DFT results

According to r2SCAN, a neutral O vacancy (site 3 of 4) in Al2Si2O7 (space group P21/c) (44-atom cell) has a mean outward shift of the defect site's first shell of neighbours of -0.329 Å and a largest shift of a host atom of 0.331 Å. According to LDA, MgPbS2 (space group R-3m) has a computed band gap of 0.75 eV. According to LDA, a (010) thin film of CaO3 (thickness ~9 Å, Se replacing the outermost O atoms) has an electron affinity of 4.45 eV. According to LDA, a (0 1 0)-oriented Cd3ZnSe3Te surface (space group Cm) (10.7 Å slab) has an ionization energy of 5.68 eV.